[PBEsol on HSE06 geometries] aluminum nitride, point defect Pd_Al, charge -1, spin 1, about Cs symmetry, nucleus: Al with 4 N at 1.81 to 1.90 Å, 3.16 Å from the atom with the most spin, mean of 2 alike (remark: the isotropic part lacks core polarization): isotropic component of the aluminum-27 hyperfine interaction = 2.47 MHz, axial part b of the aluminum-27 hyperfine interaction (A∥ = A_iso + 2b) = 0.58 MHz
[r2SCAN on HSE06 geometries] corundum (alumina), Ga_Al-Hf_Al complex, charge 0, spin 1/2, about C3 symmetry, nucleus: Al with 6 O at 1.80 to 2.00 Å, 3.79 Å from the atom with the most spin, mean of 3 alike (remark: this charge is never the stable one; the isotropic part lacks core polarization): isotropic component of the aluminum-27 hyperfine interaction = 11.5 MHz, axial part b of the aluminum-27 hyperfine interaction (A∥ = A_iso + 2b) = 0.79 MHz